HSE predicts that iridarsenite (iridium diarsenide) [P2₁/c, #14] has a formation energy from the elements of -0.65 eV/atom.